RPBE gives the twin boundary on (31-41) in hcp Hf (remark: not checked against measurements) a work of separation of 2.78 J/m².